{"compound": "ZnCo₂Cr", "space_group": "Fm3̄m", "method": "DFT-r2SCAN", "formation energy per atom [eV per atom]": 0.18}
{"compound": "Ti₂WS₂Se₄", "space_group": "Cm", "method": "r2SCAN+D3(BJ)", "formation energy per atom [eV per atom]": -1.05}
{"compound": "Au₂CsF₃", "space_group": "Immm", "method": "DFT-r2SCAN", "formation energy per atom [eV per atom]": -1.23}
{"compound": "AgGaGeSe4", "space_group": "I-4", "method": "SG4", "remark": "doubtful: it includes the strain energy of another functional's geometry", "formation energy per atom [eV per atom]": -0.33}
{"compound": "LuHOSe", "space_group": "P2₁/m", "method": "DFT-r2SCAN", "formation energy per atom [eV per atom]": -2.12}
{"compound": "Ag₃AuTi₂", "space_group": "P4mm", "method": "DFT-PBEsol", "formation energy per atom [eV per atom]": -0.13}
{"compound": "chalcopyrite MgSiSb₂", "method": "AM05", "formation energy per atom [eV per atom]": -0.01}
{"compound": "Y3Sc2InN6", "space_group": "C2/m", "method": "DFT-PBEsol", "formation energy per atom [eV per atom]": -1.52}
{"compound": "NbBaP₂O₈", "space_group": "C2/m", "method": "WC", "formation energy per atom [eV per atom]": -2.59}
{"compound": "Al₄SiGe₃O₁₄", "space_group": "R3̄m", "method": "DFT-r2SCAN", "formation energy per atom [eV per atom]": -2.32}
{"compound": "Y₃Te₂Se", "space_group": "P3̄m1", "method": "MS1", "formation energy per atom [eV per atom]": -1.53}
{"compound": "PtMoZr₂", "space_group": "Fm3̄m", "method": "DFT-r2SCAN", "formation energy per atom [eV per atom]": -0.60}